Ga3 In8 Mg1 N8 Ni28 (space group Pm) | revTPSS | mean atomic volume: 11.4 Å³ per atom
Ge5 Mo1 Nb4 Sb5 (001) surface (space group P4/nmm) | r²SCAN | surface energy per unit area: 0.78 J/m^2
ilmenite-type MgSnO3 (space group R-3) | r²SCAN | crystal density: 5.62 g/cm³ | energy relative to competing phases: 9 meV/atom | cohesive energy (E_coh): 5.01 eV per atom
Ag2 Cs2 Pd1 Te3 (001) surface (space group P2₁/m) | RPBE (remark: relaxed again to a c axis 10% longer than its try's) | oxygen adsorption energy calculated with the RPBE functional: 1.49 eV
Ga2 La6 Pd1 (101̄0) surface (space group P6̄2m) | r²SCAN | surface energy per unit area: 0.88 J/m^2
Lu1 Ni8 Pd10 Sc1 Ti4 (100) surface (space group P4mm), nonmagnetic calculation | r²SCAN | surface energy per unit area: 2.05 J/m^2
Cd1 Hg1 Pd4 Y1 (space group Cmmm) | r²SCAN | E_form: -0.61 eV per atom
Al7 K1 Mg1 Nb8 O48 Sr15 (space group R3m) | r²SCAN | crystal density: 5.36 g/cm³ | energy relative to competing phases: 25 meV/atom | cohesive energy (E_coh): 6.22 eV per atom | total density of states (TDOS) at E_F: 0.31 per eV per atom
La6 O12 U1 (space group R3̄) | r²SCAN | ⟨γ⟩_Wulff: 0.84 J/m^2 | largest {hkl} Wulff area fraction: 50 % | equilibrium crystal shape (ECS) flatness: 1.23 | elongation of the Wulff polyhedron: 1 | sphericity of the equilibrium crystal shape: 0.88 | formation energy of a 5 nm nanoparticle: -3.612 eV per atom
LaW2AsO9 (space group C2/c) | G0W0@r2SCAN, before the exciton | calculated fundamental gap from G0W0 without electron–hole interaction: 6.25 eV
In1 Mg1 S4 Sc1 (space group Imma), F_S center | a hydrogen-like model (on r2SCAN+rVV10's band mass) (remark: a hydrogen-like estimate) | HSE06 fluorine donor ionization energy: 0.04 eV | distance of the deepest charge transition level from the closer band edge, calculated with HSE06: 0.04 eV
Be1 Ge20 N40 Si10 (100) surface (space group Pm) | r²SCAN (remark: may be polar) | surface energy per unit area: 2.25 J/m^2
Y2Mo3O12 (space group C2/c) | HSE | calculated E_gap: 4.67 eV; vs measured: Y2Mo3O12 (phase not stated): optical gap = 4.1 eV (undoped, sol-gel sample, absorbs water, optical absorption)
Na1 Se2 Si1 (space group P2/c) | r2SCAN+rVV10 | crystal density: 3.43 g/cm³ | energy relative to competing phases: 11 meV/atom | cohesive energy (E_coh): 3.69 eV per atom
Bi2 Br2 Cu1 O4 Y1 (space group I4̄m2) | HSE | mean atomic volume: 18.5 Å³ per atom
Mn4 Mo1 N5 (space group P6₃/mmc) | r²SCAN | shear elastic modulus: 93 GPa | Young's modulus E: 244 GPa